Simulation summary

When GaAlNP in P3m1 is calculated with DFT-r2SCAN (remark: without LO-TO splitting), the highest optical phonon frequency at Γ is 678 cm^-1.